First-principles data

According to HISS, Sr3As2 (R-3c) (remark: doubtful: it includes the strain energy of another functional's geometry) has an energy relative to the P-3m1 structure of 1.65 meV/atom.